Computed values

Within GGA-PBEsol, Sn3SiC4 (P-43m) is found to have an empirical Vickers hardness estimate of 15.39 GPa, a longitudinal acoustic velocity (polycrystalline average) of 6.803 km/s, a speed of sound (shear waves, polycrystal) of 4.035 km/s and a ΘD (elastic) of 547.7 K.
AlB5N6 (P31m) was studied in GGA-PBEsol, where its empirical Vickers hardness estimate equals 41.70 GPa, its longitudinal acoustic velocity (polycrystalline average) equals 14.26 km/s, its speed of sound (shear waves, polycrystal) equals 8.900 km/s and its ΘD (elastic) equals 1560 K.